[PET-MAD-S 1.6 (machine-learned potential)] tetragonal Ag₆CdGa [P4/mmm] (remark: without LO-TO splitting): highest optical phonon frequency at Γ = 153 cm-1
[DFT-r2SCAN] orthorhombic Ba₅Mg [Cmmm]: average volume per atom = 55.6 Å³/atom
[DFT-HSE06] fcc neptunium dihydride, (001) in-plane biaxial strain of +1.6% (remark: not the ground state): average volume per atom = 11.8 Å³/atom
[r2SCAN+rVV10] rhombohedral HfInS₂ [R3̄m]: average DOS within approximately ±0.2 eV of the Fermi level = 0.380 states/eV per atom, mean Fermi velocity ⟨vF⟩ = 6.385 10⁵ m/s
[LAK] monoclinic Ba₂AgIn₂O₆ [C2/m] (remark: doubtful: it includes the strain energy of another functional's geometry): formation energy from the elements = -1.90 eV/atom
[DFT-PBEsol] tetragonal Ti₃Cr₂C₂N₃ [I4mm], keeping the Zr₃Cr₂C₂N₃ lattice: net magnetization = 0.51 Bohr magnetons per atom
[DFT-HSE06] orthorhombic Na₂TlInCl₄ [Imma]: formation energy from the elements = -1.40 eV/atom
[GAM] Pb2SiC [R3m], at 1 GPa: average DOS within approximately ±0.2 eV of the Fermi level = 0.291 states/eV per atom
[PET-OMat-S (machine-learned potential)] tetragonal MoNi₄Cu [I422]: lowest Γ-point phonon frequency excluding acoustic modes (imaginary reported as negative) = -97.39 cm-1
[HSE06+D3] 3R-Lu₂CCl₂, at p = 3 GPa: conduction-band effective mass = 0.51 m0
[GW (G0W0 from r2SCAN)] tetragonal Rb₂CdGeSe₄ [I4̄], under +1.5% shear between [100] and [001]: calculated direct gap Eg,dir = 3.010 eV
[PET-MAD-S 1.6 (machine-learned potential)] tetragonal LaAu₄In₂ [I4/mmm]: average volume per atom = 21.2 Å³/atom
[AM05] cubic lithium molybdate [Fd3̄m] (remark: doubtful): hole effective mass (harmonic mean over directions) = 1.711 m0
[DFT-r2SCAN] RbMgInTe2 [Cmme]: average DOS within approximately ±0.2 eV of the Fermi level = 0.126 states/eV per atom
[DFT-PBEsol] trigonal BeZn₂Se₂Te [P3m1], (101̄0) in-plane biaxial strain of +2.25%: calculated Eg = 0.41 eV
[PET-OMAD-S (machine-learned potential)] orthorhombic Tl₂PdSe₂ [Immm] (remark: without LO-TO splitting): highest optical phonon frequency at Γ = 230 cm-1